| Compound | Space group | Theory | Remark | Result |
|---|---|---|---|---|
| Li3PS3O | Cm | HSE06 | - | orientationally averaged effective hole mass (harmonic average) 1.203 m₀ |
| ZrSnSe$_{4}$ | Cmc2$_{1}$, No. 36 | rVV10 | - | orientationally averaged effective hole mass (harmonic average) 0.457 m₀; polycrystalline shear modulus in the Voigt-Reuss-Hill approximation 14.56 GPa; modulus of elasticity (Hill average) 36.96 GPa; Poisson's ratio (Hill) 0.269 |
| Pb10TeSSe8 | P-1 | MS0 | doubtful | orientationally averaged effective hole mass (harmonic average) 0.118 m₀ |
| K4Au4Se7S | Imm2 | PBEsol | - | orientationally averaged effective hole mass (harmonic average) 1.637 m₀; KAuSe$_{2}$–KAuS$_{2}$ mixing energy (P4/mbm endmembers as reference) 1.901 meV atom⁻¹ |